First-principles data

Calculations on a neutral P interstitial in GaP (space group C2/m) (under -1% of biaxial strain in the (11-20) plane, 36-atom cell) with HSE06 (remark: doubtful) yield a total magnetic moment per cell of 0.500 Bohr magnetons and a largest atomic spin magnetic moment of 0.064 Bohr magnetons.
Calculations on neutral V_{Zr} in ordered Hf₀.₅Zr₀.₅SiO₄ (space group I-4m2) (48 atoms/cell) with GGA-PBEsol yield a total magnetic moment per cell of 4 Bohr magnetons and a largest atomic spin magnetic moment of 0.242 Bohr magnetons.
Calculations on a neutral Zr vacancy in cubic BaZrO3 (space group Pm-3m) (40-atom cell) with r²SCAN (remark: doubtful: the moment doesn't fit the electron count, so bands are partly filled on this k-mesh) yield a total magnetic moment per cell of 3.331 Bohr magnetons and a largest atomic spin magnetic moment of 0.444 Bohr magnetons.
Calculations on neutral V_{Si} (site 2 of 2) in ordered Sn₀.₂₅Si₀.₇₅O₂ (space group C2/m) (48 atoms/cell) with r2SCAN+D3(BJ) yield a total magnetic moment per cell of 4 Bohr magnetons and a largest atomic spin magnetic moment of 0.636 Bohr magnetons.
Calculations on Cl substituting for S (site 1 of 3) in Cd4ZnS3Se2 (space group Cm) (1 in 9) with r²SCAN (remark: doubtful: the moment doesn't fit the electron count, so bands are partly filled on this k-mesh) yield a total magnetic moment per cell of 0.553 Bohr magnetons and a largest atomic spin magnetic moment of 0.022 Bohr magnetons.
With GGA-PBE, we obtain for neutral Nᵢ in ordered Sc₀.₅Ga₀.₂₅Al₀.₂₅N (space group P3m1) (32 atoms/cell) a total magnetic moment per cell of 1 Bohr magnetons and a largest atomic spin magnetic moment of 0.393 Bohr magnetons.
With HSEsol, we obtain for As_{C} in Al₂CS (space group R3m) ((0001) biaxial strain ε∥ = -2% (ordered-cell indexing), 1 of 7 sublattice sites) (remark: doubtful) a total magnetic moment per cell of 0.250 Bohr magnetons and a largest atomic spin magnetic moment of 0.005 Bohr magnetons.
Calculations on As substituting for O (next to 2 Nb and 1 Ta) in TaNbO5 (space group Pmn21) (1 in 20) with PW91 (remark: doubtful: the moment doesn't fit the electron count, so bands are partly filled on this k-mesh) yield a total magnetic moment per cell of 0.539 Bohr magnetons and a largest atomic spin magnetic moment of 0.163 Bohr magnetons.
With GGA-PBEsol, we obtain for neutral V_{Cd} in černýite (SnCdCu₂S₄) (32 atoms/cell) (remark: doubtful: the moment doesn't fit the electron count, so bands are partly filled on this k-mesh) a total magnetic moment per cell of 0.881 Bohr magnetons and a largest atomic spin magnetic moment of 0.067 Bohr magnetons.
Calculations on Bi_{W} in a sheet of WSeTe (1 out of 12) with WC yield a total magnetic moment per cell of 0.998 Bohr magnetons and a largest atomic spin magnetic moment of 0.261 Bohr magnetons.
With rev-vdW-DF2, we obtain for Hg_{Na} (site 2 of 2) in ordered NaTa₀.₅Nb₀.₅O₃ (space group C2) (Hg doping level: 25%) a total magnetic moment per cell of 1.002 Bohr magnetons and a largest atomic spin magnetic moment of 0.364 Bohr magnetons.
Calculations on neutral Oᵢ in VTiO₃ (space group R3c) (40 atoms/cell) with LDA (remark: doubtful) yield a total magnetic moment per cell of 0.120 Bohr magnetons and a largest atomic spin magnetic moment of 1.098 Bohr magnetons.